Calculated properties

Compound; Case; Functional; Remark; Result
the gas-phase ligand exchange Pt(CH3)2(cod) + Si2H6 → PtH(CH3)(cod) + CH3SiH2SiH3; cod: 1,5-cyclooctadiene; PW6B95-D3(BJ)//ωB97X-D3(BJ); "not checked against measurements; part of the path wasn't followed, so the barrier may be higher"; singlet TS enthalpy at 298 K with respect to the isolated reactants (step 2 of 2) 48.7 kJ mol⁻¹
the gas-phase reaction NH3 + Si(OH)3(Si(OH)3) → SiH(OH)3 + Si(OH)3(NH2); "second reactant: a molecular model of an oxygen vacancy, which is an Si-Si bond; surface modeled: silica"; ωB97M-V//ωB97X-D3(BJ); "not checked against measurements; another of the model's groups binds in the highest saddle, which may lie too low; one step's saddle wasn't found in DFT"; singlet TS enthalpy at 298 K with respect to the isolated reactants (step 1 of 2) 74.1 kJ mol⁻¹
gas-phase ligand exchange between Ir(acac)(CO)2 and SiCl4 forming IrCl(CO)2 and SiCl3OC(CH3)(CHC(CH3)(O)); acac: acetylacetonate; ωB97M-V//ωB97X-D3(BJ); not checked against measurements; singlet TS enthalpy at 298 K with respect to the isolated reactants (step 1 of 2) 83.9 kJ mol⁻¹
gas-phase oxidative addition Ru(cod)(CO)2 + H2 → RuH2(cod)(CO)2; cod: 1,5-cyclooctadiene; PBE0-D3(BJ)//ωB97X-D3(BJ); the same calculation in ωB97M-V missed its lab check on activation energies; singlet TS enthalpy at 298 K with respect to the isolated reactants (step 2 of 2) -58.3 kJ mol⁻¹
the gas-phase ligand exchange MoOCl4 + AlI3 → MoOCl3I + AlClI2; -; PW6B95-D3(BJ)//ωB97X-D3(BJ); "not checked against measurements; the saddle lies below the separated products; part of the path wasn't followed, so the barrier may be higher"; enthalpy barrier at 298 K for the singlet channel relative to the free reactants -50.1 kJ mol⁻¹
gas-phase ligand exchange between IrF6 and BCl3 to form IrClF5 and BCl2F; -; ωB97M-V//ωB97X-D3(BJ); "not checked against measurements; strong spin-orbit coupling is left out"; transition-state enthalpy at 298 K (relative to the separated reactants, quartet path, step 1 of 2) 25.9 kJ/mol
gas-phase oxidative addition Mo(CH2CHCH2)Cp(CO) + Si2H6 → Mo(CH2CHCH2)(SiH3)2Cp(CO); -; PW6B95-D3(BJ)//ωB97X-D3(BJ); "the same calculation in ωB97M-V missed its lab check on activation energies; part of the path wasn't followed, so the barrier may be higher"; singlet TS enthalpy at 298 K with respect to the isolated reactants (step 1 of 2) -16.0 kJ mol⁻¹
gas-phase reaction HfCpCl3 + HOSiH2OSiH2OH → Hf(OSiH2OSiH2OH)Cl3 + CpH; "path: direct proton transfer from the second OH; second reactant: a molecular model of a pair of neighbouring silanols; surface modeled: silica"; r2SCAN-D4//ωB97X-D3(BJ); not checked against measurements; singlet TS enthalpy at 298 K with respect to the isolated reactants (step 1 of 2) 2.9 kJ mol⁻¹